DFT results

compound  space group  case  method  remark  result
intermetallic Zr₂Zn  I4/mmm, #139  r2SCAN-optimized geometry  LAK  the lattice has imaginary phonons at 295 K in one or more functionals  (ρ₀λ)_a, constant mean free path 11.4 ×10⁻¹⁶ Ω m²; resistivity–mean free path product for transport along c, constant-λ approximation 19.3 ×10⁻¹⁶ Ω m²; ρ×λ figure of merit (constant mean free path, from the isotropic average of the conductivity tensor) 13.2 ×10⁻¹⁶ Ω m²
AuCu3-type Tl₃Y  -  r2SCAN-optimized geometry  DFT-PBEsol  -  ρλ at constant λ 11.7 ×10⁻¹⁶ Ω m²
La2Zn3Ge6  Cmcm  r2SCAN structure, axes c < a < b  DFT-PBEsol  -  (ρ₀λ)_a, constant mean free path 25.0 ×10⁻¹⁶ Ω m²; ρ₀λ product along b (constant mean free path approximation) 78.3 ×10⁻¹⁶ Ω m²; resistivity–mean free path product for transport along c, constant-λ approximation 24.5 ×10⁻¹⁶ Ω m²; ρ×λ figure of merit (constant mean free path, from the isotropic average of the conductivity tensor) 32.1 ×10⁻¹⁶ Ω m²
intermetallic Ba₇Al₁₃  P3̄m1, #164  r2SCAN-optimized geometry  hybrid DFT (HSE06)  -  (ρ₀λ)_a, constant mean free path 26.5 ×10⁻¹⁶ Ω m²; resistivity–mean free path product for transport along c, constant-λ approximation 87.2 ×10⁻¹⁶ Ω m²; ρ×λ figure of merit (constant mean free path, from the isotropic average of the conductivity tensor) 34.5 ×10⁻¹⁶ Ω m²
intermetallic YMgIn  P6̄2m, #189  r2SCAN-optimized geometry  DFT (r2SCAN)  -  (ρ₀λ)_a, constant mean free path 134 ×10⁻¹⁶ Ω m²; resistivity–mean free path product for transport along c, constant-λ approximation 48.6 ×10⁻¹⁶ Ω m²; ρ×λ figure of merit (constant mean free path, from the isotropic average of the conductivity tensor) 84.6 ×10⁻¹⁶ Ω m²
palladium aluminum iodide Pd₅AlI₂  I4/mmm, #139  r2SCAN-optimized geometry  LAK  without dispersion, so weakly bound layers or chains may lie too far apart  (ρ₀λ)_a, constant mean free path 30.4 ×10⁻¹⁶ Ω m²; resistivity–mean free path product for transport along c, constant-λ approximation 223 ×10⁻¹⁶ Ω m²; ρ×λ figure of merit (constant mean free path, from the isotropic average of the conductivity tensor) 42.7 ×10⁻¹⁶ Ω m²
intermetallic ZrIrSn  P6̄2c, #190  r2SCAN-optimized geometry  r2SCAN with spin–orbit coupling  -  (ρ₀λ)_a, constant mean free path 84.2 ×10⁻¹⁶ Ω m²; resistivity–mean free path product for transport along c, constant-λ approximation 24.5 ×10⁻¹⁶ Ω m²; ρ×λ figure of merit (constant mean free path, from the isotropic average of the conductivity tensor) 46.5 ×10⁻¹⁶ Ω m²
lanthanum nickel carbide La₂Ni₅C₃  P4/mbm, #127  r2SCAN-optimized geometry  DFT-PBEsol  -  (ρ₀λ)_a, constant mean free path 68.9 ×10⁻¹⁶ Ω m²; resistivity–mean free path product for transport along c, constant-λ approximation 72.5 ×10⁻¹⁶ Ω m²; ρ×λ figure of merit (constant mean free path, from the isotropic average of the conductivity tensor) 70.1 ×10⁻¹⁶ Ω m²
intermetallic ZrPtGa  P6̄2m, #189  r2SCAN-optimized geometry  DFT-PBEsol  -  (ρ₀λ)_a, constant mean free path 350 ×10⁻¹⁶ Ω m²; resistivity–mean free path product for transport along c, constant-λ approximation 9.72 ×10⁻¹⁶ Ω m²; ρ×λ figure of merit (constant mean free path, from the isotropic average of the conductivity tensor) 27.6 ×10⁻¹⁶ Ω m²
platinum telluride Pt₂Te₃  R3̄m, #166  r2SCAN-optimized geometry  r2SCAN with spin–orbit coupling  without dispersion, so weakly bound layers or chains may lie too far apart  (ρ₀λ)_a, constant mean free path 23.7 ×10⁻¹⁶ Ω m²; resistivity–mean free path product for transport along c, constant-λ approximation 107 ×10⁻¹⁶ Ω m²; ρ×λ figure of merit (constant mean free path, from the isotropic average of the conductivity tensor) 32.0 ×10⁻¹⁶ Ω m²
PdAsS  P213  r2SCAN structure  r2SCAN with spin–orbit coupling  -  ρλ at constant λ 21.7 ×10⁻¹⁶ Ω m²
strontium nickel phosphide SrNi₂P₂  I4/mmm, #139  r2SCAN-optimized geometry  r2SCAN with spin–orbit coupling  -  (ρ₀λ)_a, constant mean free path 8.36 ×10⁻¹⁶ Ω m²; resistivity–mean free path product for transport along c, constant-λ approximation 25.9 ×10⁻¹⁶ Ω m²; ρ×λ figure of merit (constant mean free path, from the isotropic average of the conductivity tensor) 10.8 ×10⁻¹⁶ Ω m²
LuCd2  P6/mmm  r2SCAN structure  DFT-PBEsol  the lattice has imaginary phonons at 295 K in one or more functionals  (ρ₀λ)_a, constant mean free path 13.1 ×10⁻¹⁶ Ω m²; resistivity–mean free path product for transport along c, constant-λ approximation 7.51 ×10⁻¹⁶ Ω m²; ρ×λ figure of merit (constant mean free path, from the isotropic average of the conductivity tensor) 10.5 ×10⁻¹⁶ Ω m²
Pd5HgAs  P4/mmm  r2SCAN structure  LAK  -  (ρ₀λ)_a, constant mean free path 14.4 ×10⁻¹⁶ Ω m²; resistivity–mean free path product for transport along c, constant-λ approximation 13.1 ×10⁻¹⁶ Ω m²; ρ×λ figure of merit (constant mean free path, from the isotropic average of the conductivity tensor) 13.9 ×10⁻¹⁶ Ω m²
intermetallic RhBe  Pm3̄m, #221  r2SCAN-optimized geometry  LAK  -  ρλ at constant λ 5.64 ×10⁻¹⁶ Ω m²
barium platinum silicide BaPtSi  P2₁3, #198  r2SCAN-optimized geometry  hybrid DFT (HSE06)  -  ρλ at constant λ 44.1 ×10⁻¹⁶ Ω m²
maldonite (BiAu₂)  -  r2SCAN-optimized geometry  DFT (r2SCAN)  -  ρλ at constant λ 22.7 ×10⁻¹⁶ Ω m²
intermetallic YNiGa₂  Cmcm, #63  relaxed using the r2SCAN functional, a the shortest axis and b the longest  DFT (r2SCAN)  -  (ρ₀λ)_a, constant mean free path 11.9 ×10⁻¹⁶ Ω m²; ρ₀λ product along b (constant mean free path approximation) 21.6 ×10⁻¹⁶ Ω m²; resistivity–mean free path product for transport along c, constant-λ approximation 25.4 ×10⁻¹⁶ Ω m²; ρ×λ figure of merit (constant mean free path, from the isotropic average of the conductivity tensor) 17.7 ×10⁻¹⁶ Ω m²
shandite-type Tl₂Pd₃S₂  -  r2SCAN-optimized geometry  hybrid DFT (HSE06)  -  (ρ₀λ)_a, constant mean free path 24.1 ×10⁻¹⁶ Ω m²; resistivity–mean free path product for transport along c, constant-λ approximation 32.3 ×10⁻¹⁶ Ω m²; ρ×λ figure of merit (constant mean free path, from the isotropic average of the conductivity tensor) 26.3 ×10⁻¹⁶ Ω m²
Ni5Al3  Cmmm  r2SCAN structure, axes c < a < b  hybrid DFT (HSE06)  -  (ρ₀λ)_a, constant mean free path 10.2 ×10⁻¹⁶ Ω m²; ρ₀λ product along b (constant mean free path approximation) 18.2 ×10⁻¹⁶ Ω m²; resistivity–mean free path product for transport along c, constant-λ approximation 12.4 ×10⁻¹⁶ Ω m²; ρ×λ figure of merit (constant mean free path, from the isotropic average of the conductivity tensor) 12.8 ×10⁻¹⁶ Ω m²
lutetium rhodium germanide Lu₄Rh₇Ge₆  Im3̄m, #229  r2SCAN-optimized geometry  hybrid DFT (HSE06)  -  ρλ at constant λ 24.6 ×10⁻¹⁶ Ω m²
half-Heusler BiNiMg  F4̄3m, #216  r2SCAN-optimized geometry  r2SCAN with spin–orbit coupling  -  ρλ at constant λ 12.7 ×10⁻¹⁶ Ω m²
niobium osmium telluride NbOsTe₄  Pmn2₁, #31  r2SCAN-optimized geometry with lattice parameters a < b < c  DFT (r2SCAN)  without dispersion, so weakly bound layers or chains may lie too far apart  (ρ₀λ)_a, constant mean free path 28.4 ×10⁻¹⁶ Ω m²; ρ₀λ product along b (constant mean free path approximation) 97.4 ×10⁻¹⁶ Ω m²; resistivity–mean free path product for transport along c, constant-λ approximation 175 ×10⁻¹⁶ Ω m²; ρ×λ figure of merit (constant mean free path, from the isotropic average of the conductivity tensor) 58.6 ×10⁻¹⁶ Ω m²
lithium silver germanide LiAg₂Ge  Fm3̄m, #225  -  r2SCAN with spin–orbit coupling  not checked against measurements; the phonons aren't converged  ρλ at constant λ 11.8 ×10⁻¹⁶ Ω m²
lithium cadmium germanide Li₂CdGe  Fm3̄m, #225  r2SCAN-optimized geometry  LAK  the lattice has imaginary phonons at 295 K in one or more functionals  ρλ at constant λ 12.7 ×10⁻¹⁶ Ω m²
B2 ruthenium aluminide  -  -  r2SCAN with spin–orbit coupling  not checked against measurements  ρλ at constant λ 5.71 ×10⁻¹⁶ Ω m²
lutetium nickel germanide LuNiGe  Pnma, #62  relaxed using the r2SCAN functional, b the shortest axis and c the longest  DFT-PBEsol  -  (ρ₀λ)_a, constant mean free path 18.5 ×10⁻¹⁶ Ω m²; ρ₀λ product along b (constant mean free path approximation) 10.8 ×10⁻¹⁶ Ω m²; resistivity–mean free path product for transport along c, constant-λ approximation 24.2 ×10⁻¹⁶ Ω m²; ρ×λ figure of merit (constant mean free path, from the isotropic average of the conductivity tensor) 15.9 ×10⁻¹⁶ Ω m²
intermetallic Zr₂Al  I4/mcm, #140  -  r2SCAN with spin–orbit coupling  not checked against measurements  (ρ₀λ)_a, constant mean free path 15.5 ×10⁻¹⁶ Ω m²; resistivity–mean free path product for transport along c, constant-λ approximation 9.70 ×10⁻¹⁶ Ω m²; product of bulk resistivity and electron mean free path, averaged over current directions, with constant mean free path 12.9 ×10⁻¹⁶ Ω m²
tin tantalum sulfide SnTaS₂  P6₃/mmc, #194  r2SCAN-optimized geometry  r2SCAN with spin–orbit coupling  -  (ρ₀λ)_a, constant mean free path 15.0 ×10⁻¹⁶ Ω m²; resistivity–mean free path product for transport along c, constant-λ approximation 63.6 ×10⁻¹⁶ Ω m²; ρ×λ figure of merit (constant mean free path, from the isotropic average of the conductivity tensor) 20.2 ×10⁻¹⁶ Ω m²
ScRh3Si7  R-3c  r2SCAN structure  DFT (r2SCAN)  -  (ρ₀λ)_a, constant mean free path 51.2 ×10⁻¹⁶ Ω m²; resistivity–mean free path product for transport along c, constant-λ approximation 129 ×10⁻¹⁶ Ω m²; ρ×λ figure of merit (constant mean free path, from the isotropic average of the conductivity tensor) 64.0 ×10⁻¹⁶ Ω m²
scandium rhodium gallium boride Sc₂Rh₅GaB₂  P4/mbm, #127  r2SCAN-optimized geometry  LAK  -  (ρ₀λ)_a, constant mean free path 41.3 ×10⁻¹⁶ Ω m²; resistivity–mean free path product for transport along c, constant-λ approximation 19.1 ×10⁻¹⁶ Ω m²; ρ×λ figure of merit (constant mean free path, from the isotropic average of the conductivity tensor) 29.8 ×10⁻¹⁶ Ω m²
rhodium selenide Rh₃Se₈  R3̄, #148  r2SCAN-optimized geometry  LAK  -  (ρ₀λ)_a, constant mean free path 27.1 ×10⁻¹⁶ Ω m²; resistivity–mean free path product for transport along c, constant-λ approximation 162 ×10⁻¹⁶ Ω m²; ρ×λ figure of merit (constant mean free path, from the isotropic average of the conductivity tensor) 37.5 ×10⁻¹⁶ Ω m²